trigonal BaMg<sub>2</sub>Sb<sub>2</sub>(10-11) on orthorhombic Te<sub>2</sub>SO<sub>7</sub>(010); r2SCAN+rVV10; work of separation: 0.295 J/m²; shortest distance across: 2.05 Å; interface dipole: -1.03 eV
orthorhombic FeAl<sub>3</sub>Si<sub>2</sub>(001) on L-Mg<sub>2</sub>NF(001); r2SCAN+rVV10 (remark: this method failed a lab check: work of separation); work of separation: 2.00 J/m²